DFT results

| Crystal | Space group | Method | Calculated electronic band gap E_g with SOC included [eV] |
|---|---|---|---|
| ScRhIrGa intermetallic | F-43m, no. 216 | HSE06 hybrid DFT | 0.00 |